DFT results

Task: estimate the HSE06 result for a dangling Si bond with mixed Si2O back-bonding and added F, near the interface of Hf0.5Zr0.5O2/SiO2 on Si(001) (0.5 Å inside the Si from interface 4, where its bottom (001) surface meets SiO2) (remark: one site in one model; the site was built around H, so may be tight; a lower structure may be missing; not checked against measurements).
Answer: detachment energy of fluorine as a free atom, with the charge state staying at 0 6.23 eV, binding energy relative to an isolated F atom with the Fermi level at the Si valence band maximum (positive = bound) 5.98 eV, binding energy Eb with respect to a free F atom (EF at Si mid-gap, Eb > 0 if bound) 6.23 eV and binding energy relative to an isolated F atom with the Fermi level at the Si conduction band minimum (positive = bound) 6.20 eV